DFT results

[1-10] Σ3 asymmetric tilt GB of face-centered cubic Ir, boundary plane (33-1)/(1 1 13)
functional: r²SCAN
shortest Ir-Ir contact: 2.57 Å